Calculated properties

crystal & space group & theory & result \\
\hline
Na3Mn4AgBi4 & I4mm, #107 & r2SCAN+rVV10 & spin polarisation of a current along its best direction 15 %; largest altermagnetic splitting 0.26 eV; mean altermagnetic splitting 0.052 eV; lead of the best altermagnetic order over the best other 0.0 meV per magnetic atom \\
VS & P63/mmc & r2SCAN & spin polarisation of a current along its best direction 0.0 %; largest altermagnetic splitting 0.00 eV; mean altermagnetic splitting 0.000 eV; lead of the best altermagnetic order over the best other -163.3 meV per magnetic atom \\
TaMoO4 & P-42_1m, #113 & r2SCAN+U & spin polarisation of a current along its best direction 0.0 %; largest altermagnetic splitting 0.00 eV; mean altermagnetic splitting 0.000 eV; lead of the best altermagnetic order over the best other -3.3 meV per magnetic atom \\
1:2 ordered perovskite barium nickel niobate & - & r2SCAN+U & spin polarisation of a current along its best direction 0.0 %; largest altermagnetic splitting 0.00 eV; mean altermagnetic splitting 0.000 eV \\
Sr2MoO4 & I4/mmm, #139 & r2SCAN+U & spin polarisation of a current along its best direction 0.0 %; largest altermagnetic splitting 0.00 eV; mean altermagnetic splitting 0.000 eV; lead of the best altermagnetic order over the best other -1.5 meV per magnetic atom \\
La2MnCrO6 & P-1 & r2SCAN & spin polarisation of a current along its best direction 0.0 %; largest altermagnetic splitting 0.00 eV; mean altermagnetic splitting 0.000 eV; lead of the best altermagnetic order over the best other -0.3 meV per magnetic atom \\
monoclinic copper difluoride & P2_1/c, #14 & r2SCAN & spin polarisation of a current along its best direction 0.0 %; largest altermagnetic splitting 0.00 eV; mean altermagnetic splitting 0.000 eV; lead of the best altermagnetic order over the best other -5.3 meV per magnetic atom \\
La2CuRuO6 & P-1 & r2SCAN & spin polarisation of a current along its best direction 0.0 %; largest altermagnetic splitting 0.00 eV; mean altermagnetic splitting 0.000 eV \\
Ca2FeO3Cl & P4/nmm, #129 & r2SCAN+U & spin polarisation of a current along its best direction 0.0 %; largest altermagnetic splitting 0.00 eV; mean altermagnetic splitting 0.000 eV \\
Mn2TaAs2F3 & Amm2 & r2SCAN+rVV10 & spin polarisation of a current along its best direction 0.0 %; largest altermagnetic splitting 0.00 eV; mean altermagnetic splitting 0.000 eV; lead of the best altermagnetic order over the best other -0.8 meV per magnetic atom \\
elpasolite Rb2NaCoF6 & - & r2SCAN+U & spin polarisation of a current along its best direction 0.0 %; largest altermagnetic splitting 0.00 eV; mean altermagnetic splitting 0.000 eV \\
BaRuO4 & Cc, #9 & r2SCAN & spin polarisation of a current along its best direction 0.0 %; largest altermagnetic splitting 0.00 eV; mean altermagnetic splitting 0.000 eV; lead of the best altermagnetic order over the best other -3.4 meV per magnetic atom \\